First-principles data

Task: estimate the PBEsol on rescaled r2SCAN geometries result for a free-standing 0.85 nm diameter [010] nanowire of TiSi (space group Pnma) (14 atoms per repeat, as Ti7Si7) (remark: not checked against measurements).
Answer: E − E_bulk per atom at 0 K 1.110 eV atom⁻¹ and excess energy normalized by the nominal surface area at 0 K 2.59 J m⁻²